First-principles data

HSE06 ΔSCF on r2SCAN+rVV10 geometries run on hydroxylated α-Al2O3(0001), with 15.3 bridging OH per nm², O atom (in Cl2HHfO; bonded to H and Hf; accepting an H bond from O) of the adsorbed product of the step O-HfCl3* + H2O → O-HfCl2(OH)* + HCl (earlier: HfCl4 binds at O-H and loses Cl as HCl), coverage 0.73 per nm² (remark: not checked against measurements; the product may have lower forms) finished: O 1s XPS peak shift in binding energy, referenced to O with 2 bonded H neighbours in H2O vapour = -4.15 eV
ωB97M-V//ωB97X-D3(BJ) run on ion-pair process e⁻ + P(CF3)3 → [P(CF3)2]⁻ + [CF3]⁺ + e⁻ (gas phase) (remark: not checked against measurements) finished: thermochemical threshold at 0 K = 9.12 eV
r2SCAN on r2SCAN+rVV10 geometries run on Ru(0001), with a quarter layer of O in hcp hollows (2×2), surface Ru atom (bonded to 9 Ru, and to Cl of the adsorbate; 1.2 Å below the adsorbate-free surface's top heavy atom; one of 3 alike) beside reacted Si(nPr)Cl3 (split into C3H7ClSi (on O and Ru) and 2 × Cl (on Ru)), coverage 0.99 per nm² (remark: other products may be lower) finished: ground-state q_Bader(Ru) = 0.12 e, Q_Bader of Ru (final state, incl. core-hole charge) = -0.17 e, initial-state Ru 3d5/2 CLS range over like atoms (max − min) = 0.15 eV
LAK + Landauer transport run on Σ3 (111)[1-10] symmetric tilt grain boundary of CsCl-structured NiAl with substitutional S on Ni sites, 1.76 solute atoms per nm² (remark: the same calculation in r2SCAN missed its lab check on pure metals' clean boundaries; may not be converged) finished: segregation-induced change in GB specific resistance = 0.476 fΩ m², specific resistance = 1.19 fΩ m², average probability of electron reflection = 56.3 %, area-normalized Landauer conductance = 0.4715 ×10¹⁵ S/m²
PBE0-D3(BJ) run on gas-phase reaction MoI4 + SiH4 → MoHI3 + SiH3I (remark: not checked against measurements) finished: reaction enthalpy ΔH_r at T = 298 K = 58.0 kJ mol⁻¹, entropy change of the reaction at 298 K and 1 bar = 41 J/(mol K)
LAK on r2SCAN geometries run on amorphous In-Zn mixed oxide with a molar In-to-Zn ratio of 1:1, In atom (bonded to 5 O at 2.05 to 2.45 Å), defect-free, quenched sample 2 (remark: such values missed their lab check, which had only other elements; a learned potential made the glass; the sign means little, as η is near 1) finished: QCC C_Q for In-115 = 223 MHz
PBE0-D3(BJ)//ωB97X-D3(BJ) run on gas-phase dissociation ZnEt(OtBu) → Zn(OtBu) + C2H5 (remark: not checked against measurements) finished: bond dissociation energy (BDE) at 0 K = 2.84 eV
RPBE//r2SCAN+rVV10 run on fluorinated m-HfO2(-111), F areal density 18.3 × 10¹⁴ cm⁻², reaction Hf* + TMEDA(g) → Hf(TMEDA)* (TMEDA = tetramethylethylenediamine) at a top Hf atom (originally bonded to already come out onto the surface, 6.3 Å from its site, and has 6 F), in a rebuilt form of the surface, 1.31 nm² cell (remark: not checked against measurements; the surface has many rebuilt forms, and lower ones may exist; the surface is metastable, as it has a lower form) finished: ΔE of ligand uptake = -0.34 eV
LAK on r2SCAN geometries run on amorphous In-Zn mixed oxide with a molar In-to-Zn ratio of 1:3, O atom (bonded to 1 In and 3 Zn; to 1 In and 4 Zn without the defect; 3.29 Å from the defect) at an O vacancy holding two H (charge 0; as two H on metals; the missing O was bonded to 1 In and 3 Zn; nearest metals Zn at 1.9 Å, Zn at 2.1 Å, Zn at 2.2 Å, In at 2.3 Å and Zn at 3.0 Å) (remark: such values missed their lab check; a learned potential made the glass) finished: ¹⁷O QCC (C_Q) = 2.01 MHz
DD-RSH-CAM run on wurtzite GaN [P63mc], F on N's site finished: (2+/0) transition level above the valence band = 3.07 eV, (2+/0) transition level below the conduction band = 0.56 eV
harmonic transition-state theory on rev-vdW-DF2 run on SiHF3(a) → SiHF2(a) + F(a) on the W(110) facet (remark: this method missed its lab check on barriers; it probably has a faster way to split; the saddle is mainly another motion than the bond's breaking) finished: log10 k_f(200 °C) in s⁻¹ = 8.8, log10 k_f(300 °C) in s⁻¹ = 9.3, log10 k_f(400 °C) in s⁻¹ = 9.6, log10 of the reverse reaction rate per site in s⁻¹ at unit coverages and 300 °C = -0.6, log10 of the reaction probability per gas-surface collision at 300 °C = -4.2
scalar-relativistic r2SCAN run on isolated neutral Si–Kr atom pair, lowest electronic state found, relative to the separate atoms (remark: not checked against measurements) finished: pair interaction energy at an interatomic distance of 0.2 Å = 9514.1 eV, pair interaction energy at an interatomic distance of 0.25 Å = 5912.1 eV, pair interaction energy at an interatomic distance of 0.3 Å = 3843.4 eV, pair interaction energy at an interatomic distance of 0.35 Å = 2622.6 eV, pair interaction energy at an interatomic distance of 0.4 Å = 1872.7 eV, pair interaction energy at an interatomic distance of 0.45 Å = 1387.4 eV
CCSD(T)//ωB97X-D3(BJ) run on gas-phase dissociative electron attachment e⁻ + GaH2(OtBu) → GaH(OtBu)⁻ + H (remark: not checked against measurements) finished: thermochemical threshold at 0 K = 1.82 eV
r2SCAN+rVV10 run on single adatom of Mo on Cu(100) with one quarter of its top-layer sites taken by Ga (remark: this method missed its lab check on metal adatoms; the added element's arrangement is assumed; one such structure, met by chance) finished: atomic adsorption energy with respect to the isolated atom, once incorporated into or reconstructing the surface = -3.621 eV
r2SCAN on r2SCAN+rVV10 geometries run on a-SiN:H ([H] = 20 at.%, cell composition Si44N62H26), one CO molecule, at one cell's bottleneck, in a ring of 9 Si and 9 N atoms, centred 1.26 Å from the nearest atom of the undisturbed glass, closest contact O to H 2.07 Å (remark: not checked against measurements; the glass is a bond-switching model; for the intact gas, which may also react with the glass) finished: permeation energy barrier ΔE_perm (top of the easiest pathway through the glass, with the free gas as zero) = 2.14 eV, diffusion barrier (highest point on the lowest-barrier path through the glass, relative to the lowest-energy site) = 1.87 eV
r2SCAN + T-matrix and Boltzmann transport run on zinc-blende AlAs [F-43m], C on Al's site, charge +1, no free-carrier scattering (remark: this method missed its lab check on dopants that give free carriers; the defect's scattering is probably a little low) finished: critical defect density n_c for a 10% loss of lattice thermal conductivity (LTC) at 300 K = 5.6e+18 cm⁻³, critical defect density n_c for a 50% loss of lattice thermal conductivity (LTC) at 300 K = 9.6e+19 cm⁻³